Simulation summary

- Pm-3m TiRu(110) on P42/nmc ZrO2(100): r²SCAN+rVV10 with HSE06 band edges (remark: this method failed a lab check: a barrier's change between two metals on one substrate) electron barrier height 1.43 eV, hole barrier height 4.27 eV